Simulation summary

Zn₃Au₁₃ (space group P4mm) | DFT-r2SCAN | cell volume per atom 16.9 A^3/atom
TaFr₂I₆ (space group I4/mmm) | r2SCAN+rVV10 | cell volume per atom 43.0 A^3/atom
La4SnP2 (space group I-42d) | r2SCAN+rVV10 | cell volume per atom 28.6 A^3/atom
Ir₉CoW₂ (space group P4/mmm) | DFT-r2SCAN | cell volume per atom 14.2 A^3/atom
Hf2BiP (space group P63/mmc) | DFT-r2SCAN | cell volume per atom 21.2 A^3/atom
U₂YN₂S₃ (space group I4/mmm) | DFT-r2SCAN | cell volume per atom 19.2 A^3/atom
Mn₂CaSb₂ (space group P3̄m1) | r2SCAN+rVV10 | cell volume per atom 26.0 A^3/atom
C₈H₁₇NO₈ (space group P1̄) | r2SCAN+rVV10 | cell volume per atom 8.0 A^3/atom